Task: estimate the r2SCAN result for MgPd14Bi in P4/mmm.
Answer: N(EF) including spin-orbit coupling 1.09 per eV per atom

Q: What does r2SCAN give for ThSiO4 in P21/c?
A: The splitting of the top two valence bands is 0.14 eV.

Q: What does r2SCAN give for ThB12H12 in Cc?
A: The hydrogen 1s occupation number per atom is 0.9 and the barycentre of the filled part of the H 1s band referenced to the valence band edge Ev is -7.63 eV.

Q: What does r2SCAN give for Rb2Mg(TeO3)2 in R-3m?
A: The mh* (ab plane) is 5.2 m0 and the hole effective mass along the c axis is 5.6 m0.

Task: estimate the r2SCAN result for Na4MoO5 in P-1.
Answer: formation enthalpy -2.06 eV atom⁻¹

Q: What does r2SCAN give for Mg5Al2Sn in I4/mcm?
A: The aluminum 3p occupation number per atom is 3.2, the aluminum 3p band centre (filled states only, Fermi level at zero) is -2.73 eV, the tin 5s occupation number per atom is 1.8, the tin 5s band centre (filled states only, Fermi level at zero) is -7.68 eV, the tin 5p occupation number per atom is 4.1 and the tin 5p band centre (filled states only, Fermi level at zero) is -2.72 eV.

Q: What does r2SCAN give for AmOBr in P4/nmm?
A: The average net Bader charge per Am atom is 2.02 e, the average net Bader charge per O atom is -1.29 e and the average net Bader charge per Br atom is -0.73 e.

Task: estimate the r²SCAN+rVV10 result for Na3Tl3CaCl8 in R-3m.
Answer: mh* (ab plane) 2.8 m0 and hole effective mass along the c axis 0.46 m0

Task: estimate the HSE06 result for Sc3SeI4Cl3 in P3m1.
Answer: theoretical bandgap 2.71 eV

Task: estimate the r²SCAN+U result for NaCa3MgFeSi4O14 in P1.
Answer: paramagnetic Curie temperature θp -1.1 K

Task: estimate the r2SCAN result for Y4IrSn3 in Pmm2.
Answer: ρλ along the worst axis 53.9 ×10⁻¹⁶ Ω m²

Task: estimate the r2SCAN result for Ti3FeNi2 in P4/mmm.
Answer: μ0M 0.11 T and DOS spin polarization at EF -13 %